DFT (PBEsol) run on intergranular diffusion of Cu along the Σ9 (221)[1-10] symmetric tilt boundary in fcc Ir (remark: the same calculation in r2SCAN missed its lab check) finished: migration barrier of the pair of substitutional Cu and a vacancy on Ir sites (along [1-10]) = 1.46 eV, migration barrier of the pair of substitutional Cu and a vacancy on Ir sites (along [11-4]) = 1.59 eV, migration barrier of the Cu interstitial or interstitialcy (along [1-10]) = 1.24 eV, migration barrier of the Cu interstitial or interstitialcy (along [11-4]) = 3.37 eV